Simulation summary

Compound  Symmetry  System  Functional  Remark  Result
FrKScAgCl6  F-43m, no. 216  -  r2SCAN  -  m_h* (harmonic average over directions) 0.947 mₑ
(0 1 0) Ge6TeSe5 surface  Cm, no. 8  11.9 Å slab  rev-vdW-DF2  doubtful: it includes the strain energy of another functional's geometry  surface energy γ 0.50 J m⁻²
Mn2Fe4CoNi4Pd  Pmm2, no. 25  -  PET-OMat-S (machine-learned potential)  -  polycrystalline shear wave velocity 2.959 km/s; θ_D from elastic constants 430.8 K
RbNiC2N2Cl  I4/mmm  neutral C-on-Cl antisite, 28-atom cell  DD-PBE0  -  computed widest band gap in the vicinity of the Fermi level 2.156 eV; computed energy gap between occupied and unoccupied states 2.156 eV; total spin magnetic moment of the cell 3 Bohr magnetons; largest on-site spin moment 1.672 Bohr magnetons
Ba2Ag6As5  I4/mmm  (101) surface, 8.9 Å film  BEEF-vdW  -  N(E) within ~0.2 eV of E_F 0.354 states/eV per atom
MgAg2Cu  -  (100) thin film, ~10 Å thick ({110} of the parent tetragonal lattice), outermost Ag replaced by Pd  PBEsol  -  average nearest-neighbour interatomic distance 2.701 angstrom; out-of-plane distance between the outermost atoms 8.145 angstrom; substituent–host nearest-neighbor distance in the film 2.628 angstrom
Mo2SSeTe2  -  Bi substituting for Se in a sheet, 1 in 6  HSE12  doubtful  computed widest band gap in the vicinity of the Fermi level 0.869 eV; computed energy gap between occupied and unoccupied states 0.869 eV
MgMnC2O6  R-3, no. 148  -  DSH  -  computed widest band gap in the vicinity of the Fermi level 8.425 eV; computed energy gap between occupied and unoccupied states 8.425 eV; largest on-site spin moment 4.698 Bohr magnetons
Hf3TaSe8  -  neutral antisite Ta on the Hf sublattice (Ta_Hf) (site 2 of 2) in a sheet, vs. pure elements, 36 atoms/cell  PET-MAD-S 1.6 (machine-learned potential)  -  E_f 2.20 eV
ZrTi2Mn  P4/mmm  (110) surface, 6.4 Å film  r2SCAN  -  average nearest-neighbour interatomic distance 2.596 angstrom; slab thickness d between the centres of the outermost atoms 4.294 angstrom; separation of the closest pair of atoms 2.449 angstrom
KBi2NbO6  C2/c, monoclinic  Rb atom occupying a K lattice site, 1 in 4  PET-OMat-S+D3(BJ) (machine-learned potential)  -  energy of substitution 0.15 eV
Sc7Ge2Te2  Imm2  neutral Ge interstitial, 33-atom cell  r2SCAN  -  largest displacement of a host atom 0.562 angstrom
ordered HfS0.25Se1.75  Pm, no. 6  Hf-site Zr (Zr_Hf) (site 3 of 4), sublattice concentration 1/8  LDA  -  computed widest band gap in the vicinity of the Fermi level 0.263 eV; computed energy gap between occupied and unoccupied states 0.263 eV
(11-20) Fe3CoNi surface  R3m, no. 160  7.4 Å slab  r2SCAN  not the ground state  N(E) within ~0.2 eV of E_F 0.754 states/eV per atom; spin polarisation near the Fermi level -64.84 %; largest on-site spin moment 3.157 Bohr magnetons
sigma-nickel diphosphate  -  neutral Ni-site vacancy (V_Ni), 44-atom simulation cell  r2SCAN  not the ground state  average outward relaxation of the first-neighbor shell around the defect 0.237 angstrom; largest displacement of a host atom 0.689 angstrom
Cs2CdAsH  P21/m  (100) surface, 21.7 Å film  PBEsol  -  ionization potential 2.27 eV
Pd2AuCu2  C2/m, no. 12  -  r2SCAN  -  N(E) within ~0.2 eV of E_F 0.313 states/eV per atom
(11-20) WCo surface  R-3m, no. 166  6.7 Å slab  r2SCAN  -  vacuum work function 4.15 eV
NaAg3S2  Fd-3m, no. 227  neutral antisite Ag on the Na sublattice (Ag_Na), 24-atom simulation cell  r2SCAN  -  average outward relaxation of the first-neighbor shell around the defect -0.002 angstrom; largest displacement of a host atom 0.059 angstrom
Y3PdCu2  P4/mmm  -  PBEsol  -  lowest Γ-point phonon frequency excluding acoustic modes (imaginary reported as negative) 68.75 cm-1
CoTeI  C2/m, no. 12  ultrathin sheet, 3 layers thick  HSEsol  -  computed minimum vertical band gap 1.397 eV
(1 1 0) K3In2Br5 surface  I4/mmm, no. 139  6.5 Å slab  HSE06  -  surface energy γ 0.07 J m⁻²
(1 1 0) ordered ScAs0.5Sb0.5 surface  P4/mmm, no. 123  11.2 Å slab  rMS-RPBEl  doubtful: it includes the strain energy of another functional's geometry  surface energy γ 0.47 J m⁻²
(0 1 0) ScCoTiSi2 surface  C2/m, no. 12  7.7 Å slab  r2SCAN  -  vacuum work function 4.30 eV
CdSn2S3  Imm2, no. 44  ultrathin sheet, 2 layers thick  LDA  doubtful  N(E) within ~0.2 eV of E_F 0.053 states/eV per atom
MgCu3Zn9  P-1  neutral Cu vacancy (next to 10 Zn), 26-atom cell, from the pure elements  LDA  doubtful: it includes the strain energy of another functional's geometry  E_f 1.47 eV
vanadium(II) selenide (VSe)  Cmcm, no. 63  -  mBEEF  -  computed widest band gap in the vicinity of the Fermi level 1.331 eV; computed energy gap between occupied and unoccupied states 1.331 eV
Hf2SnSe6  P-31m, no. 162  ultrathin sheet, 3 layers thick  HSE12  -  computed minimum vertical band gap 1.549 eV
(10-10) Pb4S2SeTe surface  R-3m, no. 166  5.0 Å slab  SOGGA  -  ionization potential 4.78 eV
TiNb7  I4/mmm, no. 139  -  PBEsol  -  N(E) within ~0.4 eV of E_F 1.483 states/eV per atom
VNICl3  P-1, no. 2  ultrathin sheet, layer number N = 1  rev-vdW-DF2  -  m_h* (harmonic average over directions) 1.590 mₑ
Ca3Ir4Sn4  I-43m, no. 217  -  r2SCAN  -  mean atomic volume 23.3 Å³ per atom